First-principles data

formula	space group	system	functional	remark	result
amorphous In-Ga-Zn oxide (In:Ga:Zn = 1:3:2)	-	O atom (bonded to 2 Ga and 1 Zn; 3.08 Å from the defect) at an O vacancy holding two H (charge +2; as one H on metal and a hydroxyl; the missing O was bonded to 2 Ga and 2 Zn; nearest metals Zn at 1.5 Å, Ga at 1.9 Å, Zn at 2.2 Å, Ga at 2.3 Å and Ga at 3.3 Å)	r²SCAN	not checked against measurements; a learned potential made the glass; without the cell's charged background, about 0.2 eV higher per unit of positive charge; with the core hole its sign may differ	initial-state chemical shift of the O 1s binding energy from its mean in the defect-free film 0.18 eV; initial-state contribution to the O 1s binding energy shift, referenced to the same atom with no defect present -0.06 eV
P42/nmc tetragonal ZrO2:(Y,Cl), Y on 3.12% of cation sites, Cl on 1.56% of anion sites	-	stress-free, Zr31YO63Cl SQS supercell, one configuration	HSE06	the same calculation in r2SCAN+rVV10 missed its lab check; the tetragonal cell is distorted, and is tetragonal only on average; the cell is held, and may deform if free	mean static relative permittivity at constant strain 40.8; lowest principal static dielectric constant at constant strain 19.4; intermediate principal low-frequency dielectric constant at constant strain, ionic plus electronic 37.9; highest principal component of the static clamped-strain permittivity 64.9
reaction of [Sr(C3H3O4)(H2O)6]⁺ with H2O in water to give [Sr(C3H2O4)(H2O)7] and H⁺	-	ligand, in any protonation state: malonate	r2SCAN-D4/SMD//B3LYP-D4 with no outer waters and a literature proton hydration energy	the same calculation in ωB97M-V/SMD missed its lab check; the method's mean absolute error on like measurements is 4.0 log units	pKa value at 25 °C 6.9
initially bare W(110), after adsorbing 7.1 S per nm²	-	reaction S(g) → S(surface), 0.85 nm² cell	r2SCAN+rVV10	this method missed its lab check	mean ΔE_rxn from zero up to this coverage -6.32 eV
single Ni adatom at a close-packed step of Rh(100)	-	-	transition-state theory on PBEsol	the same calculation in r2SCAN+rVV10 missed its lab check on barriers	periphery-diffusion hopping rate per path along the foot of the step at 25 °C 7.6 s⁻¹; periphery-diffusion hopping rate per path along the foot of the step at 100 °C 1900 s⁻¹; periphery-diffusion hopping rate per path along the foot of the step at 250 °C 1e+06 s⁻¹; periphery-diffusion hopping rate per path along the foot of the step at 400 °C 3.4e+07 s⁻¹
bare molybdenum (110) substrate	-	band of the C-C stretch of CH bonded to two C and Mo (mixed with the bend of CH bonded to two C and two Mo; the 3rd highest in wavenumber of 3 such; one mode per cell) at the reacting site after the step C5H5* → C5H4* + H* (earlier: Cp is adsorbed alone), 1.1 nm² surface cell	PBEsol	the product may have lower forms	average length of the stretching bonds 1.438 Å
Si3H8(ads) → SiH3SiHSiH3(ads) + H(ads) on Ni-terminated δ-Ni2Si(100) (axes b < a < c), Cl-precovered at 5.7 nm⁻²	-	supercell area of 1.05 nm²	harmonic transition-state theory on RPBE//rev-vdW-DF2	-	log10 k_b (s⁻¹ per site, unit coverages) at 300 °C 7.4; log10 of the probability of reaction per impinging gas molecule at 300 °C, provided the layer does not block it -7.9
monoclinic HfO2	P21/c	C on O's site next to La on Hf's site, charge +3, on the O site with 3 Hf at 2.04 to 2.14 Å, atom: O with 2 Hf at 1.96 to 2.11 Å and 1 La at 2.39 Å, 2.4 Å from the defect	r²SCAN	-	ground-state partial charge on oxygen from Bader analysis -1.28 e; shift in the QTAIM atomic charge of O from its value in the defect-free crystal 0.01 e
amorphous indium gallium zinc oxide with an atomic ratio of In:Ga:Zn = 2:3:1	-	Zn atom (neighbours O at 1.89, 1.94, 1.96 and 2.34 Å; nearest metal Ga at 2.89 Å), defect-free, melt-quenched sample 3	LAK ΔSCF on r2SCAN geometries	not checked against measurements; a learned potential made the glass	ΔE_B(Zn 2p) with respect to the pristine-film Zn average -0.24 eV
α-cristobalite SiO2(101) with 4.9 single silanols per nm²	-	reaction O-SiH2(NEt2)* + N2H4 → O-SiH2(NHNH2)* + HNEt2 (co-reactant's ligand exchange; following O-H* + SiH2(NEt2)2 → O-SiH2(NEt2)* + HNEt2; the grafted Si is bonded to one O of the surface), 1.63 nm² cell	transition-state theory on HSE06-D3(BJ)//r2SCAN+rVV10	r2SCAN+rVV10 missed its lab check on barriers; a higher saddle may lie on the way; the products lie above the transition state	log10 of the barrier-crossing rate in s⁻¹ per vacant site from the gas phase at 100 °C and 1 Torr -0.2; log10 of the barrier-crossing rate in s⁻¹ per vacant site from the gas phase at 200 °C and 1 Torr -0.3; log10 of the barrier-crossing rate in s⁻¹ per vacant site from the gas phase at 300 °C and 1 Torr -0.3; log10 of the barrier-crossing rate in s⁻¹ per vacant site from the gas phase at 400 °C and 1 Torr -0.2; log10(k/s⁻¹) from the adsorbed state at 100 °C 0.8; log10(k/s⁻¹) from the adsorbed state at 200 °C 3.0
HfO2:Gd (Pca2₁, 6.25% cation-site substitution, 1.56% of O sites vacant for charge balance)	-	(111) thin film, in-plane biaxial strain 0%, one Hf30Gd2O63 quasirandom supercell, homogeneous ferroelectric switching along the Pbcm path in which O²⁻ penetrates the cation planes	r²SCAN	not checked against measurements	switching barrier E_b 171.5 meV per formula unit; energy of the switched state relative to the initial state, with the dopant sites unchanged 4.0 meV per formula unit; half of the polarisation reversal 2P_s along the c-axis 68.2 μC cm⁻²
GaN	-	tin–vacancy defect pair (Sn(Ga)–V(N)), charge +1, spin 1/2, about C1 symmetry, nucleus: Ga with 3 N at 1.90 to 1.93 Å, 3.24 Å from the atom with the most spin	DD-PBE0 on HSE06 geometries	-	⁶⁹Ga quadrupole coupling constant 58.5 MHz; atomic spin population (Voronoi partitioning) 0.136 electrons
hexagonal AlN	P6_3mc	sulfur on the nitrogen site at the undissociated basal-plane screw dislocation, Burgers vector 1/3⟨11-20⟩, line along ⟨11-20⟩, core structure: shuffle set, in the middle of a six-membered ring, one defect per 12.4 Å of line	r²SCAN	this method missed its lab check in Si	segregation energy to the dislocation with E_F at VBM + 0.28 eV, sign chosen so that positive means attraction 1.23 eV; segregation energy to the dislocation with E_F at VBM + 4.6 eV, sign chosen so that positive means attraction 2.40 eV
cubic HfC	Fm-3m	Cl bound to the Hf vacancy, V_Hf-trapped Cl, 5 Hf/5 C coordination, host C relaxed away from lattice sites, V_Hf formation counted, referenced to Cl2(g) and pure Hf	RPBE on rescaled r2SCAN geometries	not checked against measurements	energy of solution ΔE_sol (ZPE not included) 6.90 eV; solution energy including r2SCAN zero-point energy 6.94 eV
rhombohedral LaAlO3	-	aluminum-site copper, overall spin moment 1 μB when the defect charge is +1, 2 μB when it is 0	DD-r2SCAN	such values missed their lab check	vertical emission energy for radiative electron capture at charge state +1 4.97 eV; vertical optical ionization energy, hole to the valence band, initial charge state +1 1.28 eV
non-crystalline In-Ga oxide of metal composition In:Ga = 3:1	-	O atom (bonded to 4 In at 2.07 to 2.29 Å), defect-free, melt-quenched sample 8	r2SCAN with semicore states	such values missed their lab check; a learned potential made the glass	¹⁷O quadrupole coupling constant (C_Q) 2.14 MHz